DFT results

Formula	Case	Functional	Remark	Result
unsupported 8-cation-layer ZrO2 (-101) slab cleaved from the monoclinic P21/c phase	35 Å² surface cell, 2 H2O added to each of the top and bottom faces	PBEsol on r2SCAN+rVV10 geometries	not checked against measurements	relative energy ΔE taking the bulk m-phase (P21/c) and isolated H2O at 0 K as zero 19.3 meV per cation
non-crystalline In–Ga–Zn oxide with [In]:[Ga]:[Zn] = 2:1:1	Zn atom (bonded to 5 O; to 4 O without the defect; 3.11 Å from the defect) at an O vacancy (charge +2; the missing O was bonded to 1 In, 2 Ga and 1 Zn; nearest metals Ga at 2.1 Å, Ga at 2.2 Å, In at 2.7 Å, Ga at 3.0 Å and Zn at 3.1 Å)	LAK on r2SCAN geometries	such values missed their lab check; a learned potential made the glass; includes a lasting rearrangement of the glass	C_Q(⁶⁷Zn) -37.7 MHz
interstitial H in amorphous In-Si oxide (In:Si = 5:1)	charge -1, as a hydroxyl whose O is bonded to In at 2.21 Å, In at 2.32 Å, In at 2.36 Å, with the next O 2.25 Å from H	r²SCAN	a learned potential made the glass; this method's wavenumbers just missed their lab check	O-H stretching frequency in the harmonic approximation 3696 cm-1; O–H distance 0.968 Å; Bader net charge on hydrogen 0.55 e
Mo(C2H4)Cl3* → MoCl3* + C2H4* on Mo(110)	-	harmonic transition-state theory on RPBE//rev-vdW-DF2	further bonds break past the saddle	log10 k_fwd (s⁻¹) at 200 °C 7.7; log10 k_fwd (s⁻¹) at 300 °C 8.7; log10 k_fwd (s⁻¹) at 400 °C 9.3; base-10 logarithm of the per-site reverse rate constant in s⁻¹ at 300 °C and unit coverages 10.4